{"formula": "monoclinic Y3PTe2", "sg": "#12", "xc": "r2SCAN+rVV10", "resistivity times mean free path along worst axis [×10⁻¹⁶ Ω m²]": 39.5}
{"formula": "rhombohedral SrLa4Y3Te8", "sg": "#166", "xc": "r2SCAN+rVV10", "resistivity times mean free path along worst axis [×10⁻¹⁶ Ω m²]": 19.8}